At the r2SCAN meta-GGA level, neutral V_Zr in MnZrSi in Pnma, No. 62 (Zr-rich chemical potentials) shows a defect formation energy of 4.32 eV.

At the r2SCAN meta-GGA level, neutral V_O in BaSe2O5 in P2_1/c, No. 14 (4e site (0.12, 0.04, 0.16), under O-rich conditions) shows a defect formation energy of 2.09 eV.

At the r²SCAN+rVV10 level, a neutral Se vacancy in Cd4Te3Se in Pmm2 (Se-rich) shows a defect formation energy of 2.96 eV.

According to r2SCAN meta-GGA, a neutral In vacancy in AuIn2 in Fm-3m (In-rich) has a defect formation energy of 0.94 eV.

At the r2SCAN meta-GGA level, neutral V_Si in SnRb2Si3O9 in P6_3/m, No. 176 (Si-rich chemical potentials) shows a defect formation energy of 13.24 eV.

At the r2SCAN meta-GGA level, neutral V_O in monoclinic MoY2O6 (Wyckoff position 8f (0.07, 0.24, 0.58), in the O-rich limit) shows a defect formation energy of 4.59 eV.

According to r²SCAN+rVV10, a neutral F vacancy in Au3F8 in P21/c (site 4e at 0.18 0.6 0.36, F-rich) has a defect formation energy of 2.43 eV.

According to r2SCAN meta-GGA, a neutral F vacancy in AgPdF6 in P-1 (site 2i at 0.16 0.95 0.36, F-rich) has a defect formation energy of 2.17 eV.

According to r2SCAN meta-GGA, neutral V_Pr in ZnNiPr in P-62m, No. 189 (Pr-rich chemical potentials) has a defect formation energy of 2.10 eV.

At the r2SCAN meta-GGA level, a neutral Pd vacancy in Y6Pd2Ag in Immm (site 4i at 0 0 0.37, Pd-rich) shows a defect formation energy of 2.19 eV.

At the r²SCAN+rVV10 level, a neutral As vacancy in Sr3As2 in Pnma (site 4c at 0.15 0.25 0.3, As-rich) shows a defect formation energy of 3.84 eV.

At the r2SCAN meta-GGA level, neutral V_O in Ga2Ca3Si3O12 garnet (O-rich chemical potentials) shows a defect formation energy of 6.25 eV.

At the r2SCAN meta-GGA level, neutral V_La in AgMg16La2 in R3m, No. 160 (3a position, fractional coordinates 0, 0, 0.34, lanthanum-rich environment) shows a defect formation energy of 2.89 eV.

At the r2SCAN meta-GGA level, neutral V_O in Nb2Mg3O8 in Cmce, No. 64 (Wyckoff site 16g, x = 0.24, y = 0.12, z = 0.49, oxygen-rich environment) shows a defect formation energy of 6.23 eV.

At the r2SCAN meta-GGA level, neutral V_Co in half-Heusler SnCoTa (Co-rich chemical potentials) shows a defect formation energy of 3.29 eV.

At the r2SCAN meta-GGA level, neutral V_O in pyrochlore Os2KO6 (O-rich chemical potentials) shows a defect formation energy of 2.71 eV.

At the r2SCAN meta-GGA level, a neutral Si vacancy in Sr3SiO5 in P4/ncc (Si-rich) shows a defect formation energy of 12.85 eV.

At the r2SCAN meta-GGA level, neutral V_Ta in W3Ta in Cmcm, No. 63 (Ta-rich chemical potentials) (remark: ends as W on Ta's site beside a vacancy of W) shows a defect formation energy of 4.27 eV.

According to r2SCAN meta-GGA, a neutral Zn vacancy in Ag2ZnSiS4 in Pc (Zn-rich) has a defect formation energy of 3.59 eV.

At the r²SCAN+rVV10 level, neutral V_Mg in ZnMg3Te4 in P-43m, No. 215 (Mg-rich chemical potentials) shows a defect formation energy of 4.18 eV.

According to r2SCAN meta-GGA, neutral V_Ba in Pd5RhBa8 in I-4, No. 82 (Wyckoff site 8g, x = 0.06, y = 0.19, z = 0.31, barium-rich environment) has a defect formation energy of 1.47 eV.

At the r2SCAN meta-GGA level, neutral V_Sr in SrO2 in I4/mmm, No. 139 (Sr-rich chemical potentials) shows a defect formation energy of 7.60 eV.

According to r2SCAN meta-GGA, neutral V_Ag in 2H-Ag (Ag-rich chemical potentials) has a defect formation energy of 0.84 eV. Experiment gives Ag (Fm-3m) a vacancy formation energy of 1.1 eV (average of experimental values).

According to r2SCAN meta-GGA, neutral V_Sn in SnPdCa in Pnma, No. 62 (Sn-rich chemical potentials) has a defect formation energy of 2.17 eV.